Computed values

Task: estimate the PBE+D3(BJ) result for a sulfur atom occupying a selenium lattice site (next to 3 Ti) in titanium platinum selenide (TiPtSe4) (space group No. 164) (1/16 substitution).
Answer: lattice constant a 3.629 Å, lattice constant c 10.81 Å, mean distance from the doped site to its 3 nearest neighbours 2.439 Å and change in volume per atom -0.584 %

Q: What does GGA-PBE give for an ultrathin sheet of hafnium zirconium sulfide (Hf2ZrS6)?
A: The electron affinity is 5.20 eV.

Q: What does GGA-PBE give for the half-Heusler MnNiSb (110) surface (d_slab = 8.4 Å)?
A: The net moment is 1.33 μB per atom.

Task: estimate the LDA result for Te substituting for As in Al2SbAs (space group P-4m2) (1 in 8).
Answer: computed widest gap near the Fermi level 0.852 eV and computed gap between filled and empty levels 0.000 eV

Q: What does HSE give for Ag substituting for Hg (site 3 of 3) in MgCdHg3S5 (space group Imm2) (16.7% Ag)?
A: The computed widest gap near the Fermi level is 1.199 eV and the computed gap between filled and empty levels is 0.000 eV.

Q: What does GGA-PBEsol give for hafnium titanium vanadium oxide (HfTiV2O8) (space group No. 3)?
A: The energy of formation is -2.90 eV per atom.

Task: estimate the r2SCAN+rVV10 result for As2Ga3Sb (space group No. 44) (remark: doubtful: it includes the strain energy of another functional's geometry).
Answer: energy of formation -0.32 eV per atom

Q: What does GGA-PBEsol give for CoTi (space group Pm-3m)?
A: The volume is 12.7 Å³ per atom.

Q: What does PET-MAD-S 1.6 (machine-learned potential) give for a neutral antimony vacancy defect (next to 3 Al and 1 Ga) in gallium aluminum antimonide (Ga2AlSb3) (space group No. 156) (24-atom host supercell, chemical potentials taken from the elemental phases)?
A: The defect formation energy is 3.61 eV.

Task: estimate the PBE+D3(BJ) result for zirconium tin sulfide (Zr3SnS8) (space group No. 164).
Answer: density of states within about 0.4 eV of the Fermi level 0.109 states/eV per atom

Q: What does TPSS give for As2Se3Y4 (space group No. 187)?
A: The energy of formation is -1.52 eV per atom.

Q: What does GGA-PBEsol give for the (0001) surface of dhcp Pd (space group P63/mmc) (4.5 Å film)?
A: The work function is 5.36 eV.
In the lab, Pd (Fm-3m) shows a work function of 5 eV (polycrystal, outgassed and annealed at high temperature in high vacuum).

Task: estimate the GGA-PBE result for Mn substituting for Au in Au (space group Fm-3m) (1 in 27) (remark: doubtful).
Answer: density of states within about 0.4 eV of the Fermi level 0.335 states/eV per atom

Q: What does GGA-PBE give for B3 AlP?
A: The mean electronic relative permittivity is 8.143, the long-wavelength refractive index (mean over directions) is 2.854 and the birefringence (extraordinary less ordinary index) is 0.000.
Experiment gives it an electronic permittivity of 7.5 (zinc-blende) and a refractive index of 3 (zincblende, at 500 nm).

Q: What does HSE06@PBE give for an ultrathin sheet of gold bromide (AuBr)?
A: The computed widest gap near the Fermi level is 2.869 eV and the computed gap between filled and empty levels is 2.869 eV.

Q: What does r2SCAN+D3(BJ) give for an antimony atom occupying a selenium lattice site (site 2 of 3) in GaIn3SSe3 (space group No. 156) (1/12 substitution) (remark: doubtful)?
A: The net spin moment of the cell is 0.345 μB and the largest spin moment on one atom is 0.096 μB.

Q: What does r²SCAN give for nickel ruthenium silicide (Ni3RuSi8) (space group No. 221)?
A: The energy of mixing from NiSi2 and RuSi2 in the Fm-3m structure is -59.35 meV/atom.

Q: What does LDA give for the CoGeNiSi (110) surface (space group No. 99) (d_slab = 8.9 Å)?
A: The surface energy is 1.33 J/m².

Q: What does PBE+D3(BJ) give for an ultrathin sheet of tungsten molybdenum selenide (WMoSe4) (space group No. 12) (number of layers: 1)?
A: The ionization potential is 5.17 eV.

Q: What does GGA-PBE give for C3Ge5 (space group No. 215) (remark: doubtful)?
A: The Poisson's ratio (Hill average) is 0.193.

Task: estimate the GGA-PBEsol result for a neutral gold vacancy defect in intermetallic AuSn4 (space group No. 15) (30-atom supercell).
Answer: density of states within about 0.4 eV of the Fermi level 0.433 states/eV per atom

Task: estimate the PBE+D3(BJ) result for an ultrathin sheet of NbSeTe (space group No. 186) (5 monolayers) (remark: doubtful).
Answer: work function 5.01 eV

Q: What does r²SCAN give for a neutral antimony-on-arsenic antisite defect in AsIn2Sb (space group No. 156) (36-atom supercell)?
A: The mean outward shift of the defect site's first shell of neighbours is 0.134 Å and the largest shift of a host atom is 0.143 Å.

Q: What does vdW-DF give for AsGa2P (space group No. 26)?
A: The energy of formation is -0.38 eV per atom.